Relaxed structures from a DFT study of Nb on Hf's site next to interstitial H in HfO2 (P21/c)

They can include metastable forms, forms that only their symmetry keeps from distorting, and reference structures, such as a clean host or a free molecule. Many lattices were held, and may come from another functional. Learned potentials proposed many of the starting structures, and made any amorphous part.

A supercell with the defect (1 H, 31 Hf, 1 Nb and 64 O atoms, charge -1, net moment 1 μB), relaxed in r2SCAN:
97
Lattice="1.7293 0 -10.4475 9.3624 0 5.2101 -5.1136 -10.3633 0.0068" pbc="T T T"
O -1.321 -8.651 -9.629
Hf 0.411 -2.394 -9.371
Hf -2.495 -10.153 -8.916
O -0.801 -6.078 -8.559
O 4.345 -0.865 -8.65
O 1.044 -3.859 -7.952
O 1.042 -9.024 -7.941
O 1.541 -6.516 -7.739
O 1.559 -1.348 -7.73
O -1.749 -9.507 -7.015
O 3.354 -4.325 -7.041
Hf 5.08 -5.401 -6.762
Hf -0.032 -5.418 -6.704
Hf 5.096 -0.215 -6.747
Hf -2.902 -7.993 -6.276
Hf 2.164 -7.982 -6.294
Hf 2.191 -2.814 -6.315
Hf 7.298 -2.819 -6.33
O 3.917 -6.919 -6.052
O -1.172 -6.942 -5.974
O 3.918 -1.729 -6.043
O 0.621 -9.126 -5.328
O 5.731 -9.11 -5.339
O 0.611 -3.907 -5.332
O 5.732 -3.932 -5.348
O 1.157 -6.418 -5.138
O 6.199 -6.436 -5.107
O 6.232 -1.269 -5.125
O 1.118 -1.249 -5.113
O -2.2 -8.64 -4.383
O 2.947 -8.64 -4.423
O 2.941 -3.452 -4.429
O 8.046 -3.476 -4.426
Hf 4.655 -7.553 -4.137
Hf -0.461 -2.361 -4.132
Hf 4.659 -2.375 -4.145
Nb -0.468 -7.547 -4.039
Hf -3.361 -10.138 -3.683
Hf 1.773 -10.146 -3.716
Hf 1.752 -4.965 -3.712
Hf 6.871 -4.975 -3.694
O -1.54 -5.796 -3.585
O 3.509 -6.026 -3.442
O 3.478 -0.868 -3.423
O 8.615 -0.882 -3.439
O 0.263 -9.114 -2.711
O 5.312 -9.033 -2.728
O 5.309 -3.854 -2.738
O 0.205 -3.823 -2.728
O 0.803 -6.476 -2.518
O 5.801 -6.527 -2.492
O 5.797 -1.352 -2.517
O 0.668 -1.326 -2.497
H -1.18 -7.552 -2.419
O -2.628 -9.496 -1.776
O 2.541 -9.494 -1.809
O 2.519 -4.303 -1.812
O 7.601 -4.326 -1.775
Hf -0.924 -5.481 -1.606
Hf 4.226 -5.4 -1.538
Hf 4.225 -0.212 -1.536
Hf 9.354 -0.218 -1.543
Hf 1.322 -7.997 -1.111
Hf 1.311 -2.825 -1.099
Hf 6.441 -2.791 -1.1
O 3.056 -6.911 -0.822
O 3.038 -1.727 -0.819
O 8.175 -1.725 -0.835
O -2.215 -6.764 -0.668
O -0.268 -9.09 -0.117
O 4.87 -9.105 -0.114
O -0.252 -3.968 -0.137
O 4.864 -3.916 -0.13
O 0.225 -6.472 0.081
O 5.362 -6.428 0.105
O 0.24 -1.264 0.109
O 5.347 -1.23 0.091
O 2.061 -8.63 0.794
O 2.053 -3.457 0.805
O 7.123 -3.341 0.823
Hf 3.794 -7.55 1.074
Hf -1.339 -7.539 1.098
Hf 3.781 -2.366 1.069
Hf 0.885 -10.13 1.522
Hf 0.873 -4.977 1.501
Hf 6.009 -4.929 1.492
O 2.61 -6.045 1.783
O 7.737 -0.828 1.779
O 4.422 -9.017 2.499
O 4.415 -3.833 2.49
O 4.934 -6.506 2.708
O 4.932 -1.332 2.708
O 1.621 -9.499 3.422
O 6.741 -4.312 3.392
Hf 8.46 -0.212 3.684
Hf 5.559 -7.984 4.144
O 7.296 -1.736 4.392

A supercell with the defect (1 H, 31 Hf, 1 Nb and 64 O atoms, charge -1, net moment 1 μB), relaxed in HSE06:
97
Lattice="1.7293 0 -10.4475 9.3624 0 5.2101 -5.1136 -10.3633 0.0068" pbc="T T T"
O -1.313 -8.663 -9.644
Hf 0.407 -2.393 -9.371
Hf -2.491 -10.153 -8.914
O 4.336 -0.879 -8.633
O -0.808 -6.092 -8.549
O 1.056 -3.858 -7.961
O 1.05 -9.025 -7.947
O 1.53 -6.514 -7.735
O 1.549 -1.344 -7.722
O 3.363 -4.31 -7.057
O -1.74 -9.492 -7.029
Hf 5.075 -5.401 -6.762
Hf -0.036 -5.421 -6.705
Hf 5.092 -0.214 -6.746
Hf -2.896 -7.992 -6.272
Hf 2.168 -7.98 -6.293
Hf 2.196 -2.814 -6.316
Hf 7.301 -2.819 -6.328
O -1.182 -6.928 -5.957
O 3.907 -6.902 -6.033
O 3.91 -1.715 -6.028
O 5.742 -3.93 -5.355
O 0.632 -9.123 -5.332
O 5.74 -9.108 -5.346
O 0.621 -3.907 -5.34
O 1.144 -6.421 -5.132
O 6.191 -6.438 -5.101
O 6.221 -1.27 -5.117
O 1.108 -1.25 -5.106
O -2.195 -8.652 -4.394
O 2.957 -8.654 -4.439
O 2.949 -3.466 -4.446
O 8.054 -3.488 -4.439
Hf 4.652 -7.553 -4.136
Hf -0.463 -2.36 -4.134
Hf 4.654 -2.375 -4.145
Nb -0.473 -7.546 -4.035
Hf -3.357 -10.137 -3.682
Hf 1.777 -10.144 -3.714
Hf 1.755 -4.968 -3.712
Hf 6.876 -4.975 -3.695
O -1.553 -5.809 -3.566
O 3.501 -6.04 -3.426
O 3.47 -0.881 -3.408
O 8.605 -0.895 -3.423
O 0.274 -9.111 -2.715
O 5.321 -9.035 -2.736
O 5.32 -3.856 -2.746
O 0.217 -3.823 -2.737
O 0.793 -6.474 -2.517
O 5.792 -6.525 -2.485
O 5.786 -1.35 -2.509
O 0.658 -1.324 -2.49
H -1.178 -7.564 -2.418
O -2.624 -9.49 -1.788
O 2.552 -9.477 -1.826
O 2.529 -4.288 -1.829
O 7.611 -4.313 -1.793
Hf -0.929 -5.482 -1.608
Hf 4.222 -5.4 -1.537
Hf 4.221 -0.212 -1.536
Hf 9.35 -0.216 -1.544
Hf 1.325 -7.996 -1.111
Hf 1.315 -2.827 -1.1
Hf 6.446 -2.792 -1.101
O 3.045 -6.894 -0.805
O 3.031 -1.715 -0.804
O 8.166 -1.709 -0.82
O -2.214 -6.765 -0.667
O -0.257 -9.091 -0.122
O 4.878 -9.102 -0.12
O -0.239 -3.966 -0.145
O 4.875 -3.914 -0.137
O 0.216 -6.474 0.086
O 5.351 -6.428 0.113
O 0.231 -1.265 0.116
O 5.338 -1.232 0.099
O 2.069 -8.645 0.778
O 2.064 -3.472 0.788
O 7.135 -3.358 0.804
Hf -1.343 -7.541 1.096
Hf 3.788 -7.549 1.074
Hf 3.776 -2.365 1.069
Hf 0.889 -10.129 1.524
Hf 0.876 -4.976 1.5
Hf 6.012 -4.927 1.493
O 2.6 -6.059 1.8
O 7.727 -0.844 1.797
O 4.431 -9.019 2.491
O 4.425 -3.831 2.484
O 4.921 -6.505 2.716
O 4.922 -1.327 2.717
O 1.63 -9.483 3.406
O 6.746 -4.301 3.382
Hf 8.456 -0.212 3.684
Hf 5.562 -7.986 4.143
O 7.287 -1.723 4.408

A supercell with the defect (1 H, 31 Hf, 1 Nb and 64 O atoms, charge -1, net moment 1 μB), relaxed in PBEsol:
97
Lattice="1.7293 0 -10.4475 9.3624 0 5.2101 -5.1136 -10.3633 0.0068" pbc="T T T"
O -1.32 -8.654 -9.631
Hf 0.413 -2.39 -9.371
Hf -2.499 -10.149 -8.914
O -0.805 -6.082 -8.556
O 4.341 -0.866 -8.645
O 1.044 -3.857 -7.951
O 1.042 -9.024 -7.939
O 1.539 -6.516 -7.741
O 1.557 -1.348 -7.731
O -1.747 -9.504 -7.013
O 3.355 -4.323 -7.045
Hf 5.079 -5.407 -6.762
Hf -0.029 -5.422 -6.705
Hf 5.098 -0.219 -6.746
Hf -2.902 -7.994 -6.272
Hf 2.16 -7.987 -6.295
Hf 2.19 -2.817 -6.317
Hf 7.297 -2.827 -6.333
O 3.914 -6.92 -6.05
O -1.168 -6.942 -5.962
O 3.916 -1.728 -6.042
O 0.61 -9.119 -5.32
O 5.73 -9.112 -5.336
O 0.614 -3.908 -5.332
O 5.732 -3.932 -5.347
O 1.159 -6.424 -5.136
O 6.197 -6.435 -5.108
O 6.232 -1.264 -5.128
O 1.117 -1.246 -5.115
O -2.184 -8.623 -4.368
O 2.949 -8.64 -4.427
O 8.048 -3.477 -4.429
O 2.945 -3.449 -4.432
Hf 4.657 -7.548 -4.135
Hf -0.457 -2.356 -4.133
Hf 4.661 -2.368 -4.145
Nb -0.454 -7.538 -4.041
Hf -3.36 -10.127 -3.682
Hf 1.77 -10.138 -3.717
Hf 1.751 -4.958 -3.715
Hf 6.868 -4.969 -3.695
O -1.55 -5.82 -3.584
O 3.51 -6.022 -3.442
O 3.475 -0.868 -3.423
O 8.612 -0.881 -3.438
O 0.252 -9.11 -2.715
O 5.312 -9.03 -2.724
O 5.311 -3.851 -2.736
O 0.202 -3.826 -2.731
O 0.816 -6.475 -2.529
O 5.803 -6.529 -2.491
O 0.669 -1.327 -2.5
O 5.796 -1.349 -2.518
H -1.15 -7.537 -2.382
O -2.621 -9.488 -1.78
O 2.539 -9.492 -1.813
O 2.522 -4.3 -1.817
O 7.604 -4.326 -1.779
Hf -0.924 -5.499 -1.613
Hf 4.227 -5.405 -1.537
Hf 4.226 -0.218 -1.535
Hf 9.356 -0.221 -1.543
Hf 1.314 -8 -1.115
Hf 1.306 -2.832 -1.1
Hf 6.439 -2.797 -1.101
O 3.052 -6.91 -0.822
O 3.033 -1.725 -0.817
O 8.172 -1.724 -0.834
O -2.224 -6.766 -0.667
O -0.269 -9.093 -0.115
O 4.879 -9.103 -0.11
O -0.25 -3.972 -0.137
O 4.864 -3.917 -0.129
O 0.221 -6.475 0.076
O 5.36 -6.427 0.103
O 0.239 -1.263 0.107
O 5.348 -1.232 0.09
O 2.064 -8.634 0.788
O 2.055 -3.459 0.802
O 7.13 -3.349 0.817
Hf -1.34 -7.537 1.098
Hf 3.794 -7.546 1.074
Hf 3.782 -2.361 1.07
Hf 0.883 -10.126 1.521
Hf 0.868 -4.973 1.498
Hf 6.006 -4.926 1.492
O 2.604 -6.047 1.784
O 7.734 -0.832 1.781
O 4.419 -9.019 2.501
O 4.415 -3.833 2.49
O 4.927 -6.507 2.706
O 4.931 -1.333 2.706
O 1.622 -9.5 3.419
O 6.744 -4.316 3.388
Hf 8.462 -0.218 3.685
Hf 5.551 -7.989 4.143
O 7.293 -1.739 4.392

A supercell with the defect (1 H, 31 Hf, 1 Nb and 64 O atoms, charge -1, net moment 1 μB), relaxed in RPBE:
97
Lattice="1.7293 0 -10.4475 9.3624 0 5.2101 -5.1136 -10.3633 0.0068" pbc="T T T"
O -1.342 -8.624 -9.595
Hf 0.415 -2.399 -9.375
Hf -2.5 -10.155 -8.914
O 4.366 -0.833 -8.681
O -0.788 -6.053 -8.575
O 1.027 -9.022 -7.93
O 1.026 -3.859 -7.941
O 1.556 -6.521 -7.747
O 1.573 -1.356 -7.741
O -1.772 -9.544 -6.98
O 3.331 -4.359 -7.009
Hf 5.081 -5.403 -6.764
Hf -0.031 -5.417 -6.701
Hf 5.1 -0.216 -6.747
Hf -2.903 -7.994 -6.273
Hf 2.158 -7.985 -6.293
Hf 2.188 -2.814 -6.316
Hf 7.297 -2.825 -6.335
O 3.938 -6.957 -6.087
O 3.941 -1.764 -6.077
O -1.145 -6.98 -6
O 0.597 -9.125 -5.313
O 5.715 -9.115 -5.328
O 0.6 -3.909 -5.321
O 5.719 -3.935 -5.34
O 1.172 -6.417 -5.142
O 6.207 -6.43 -5.115
O 6.25 -1.263 -5.137
O 1.133 -1.244 -5.123
O 2.925 -8.607 -4.389
O 8.029 -3.451 -4.399
O 2.921 -3.415 -4.396
O -2.21 -8.602 -4.348
Hf 4.657 -7.554 -4.137
Hf -0.458 -2.362 -4.132
Hf 4.665 -2.372 -4.148
Nb -0.458 -7.539 -4.043
Hf -3.363 -10.132 -3.683
Hf 1.768 -10.145 -3.715
Hf 1.752 -4.96 -3.713
Hf 6.864 -4.974 -3.691
O -1.514 -5.774 -3.635
O 3.534 -5.988 -3.478
O 8.636 -0.85 -3.474
O 3.499 -0.834 -3.457
O 0.243 -9.1 -2.707
O 5.296 -9.029 -2.716
O 0.19 -3.823 -2.718
O 5.296 -3.846 -2.728
O 0.828 -6.487 -2.534
O 5.816 -6.534 -2.501
O 5.813 -1.35 -2.528
O 0.686 -1.329 -2.507
H -1.173 -7.508 -2.404
O 2.515 -9.534 -1.773
O 2.5 -4.334 -1.78
O -2.639 -9.511 -1.749
O 7.576 -4.36 -1.737
Hf -0.92 -5.498 -1.622
Hf 4.23 -5.402 -1.538
Hf 4.226 -0.21 -1.538
Hf 9.358 -0.221 -1.544
Hf 1.318 -7.999 -1.111
Hf 1.304 -2.827 -1.096
Hf 6.437 -2.79 -1.098
O 3.079 -6.947 -0.856
O 3.056 -1.756 -0.851
O 8.198 -1.764 -0.868
O -2.218 -6.768 -0.67
O -0.286 -9.092 -0.107
O 4.86 -9.109 -0.102
O -0.267 -3.978 -0.13
O 4.849 -3.921 -0.121
O 0.237 -6.471 0.068
O 5.377 -6.426 0.094
O 0.254 -1.26 0.098
O 5.361 -1.224 0.08
O 2.039 -8.597 0.829
O 2.03 -3.424 0.84
O 7.098 -3.305 0.857
Hf 3.798 -7.551 1.074
Hf -1.338 -7.537 1.1
Hf 3.784 -2.367 1.069
Hf 0.881 -10.13 1.522
Hf 0.867 -4.979 1.499
Hf 6.009 -4.932 1.489
O 2.631 -6.012 1.748
O 7.761 -0.792 1.744
O 4.406 -9.014 2.511
O 4.401 -3.833 2.497
O 4.949 -6.509 2.697
O 4.947 -1.339 2.696
O 6.73 -4.343 3.407
O 1.596 -9.538 3.457
Hf 8.463 -0.214 3.683
Hf 5.551 -7.982 4.148
O 7.319 -1.774 4.356
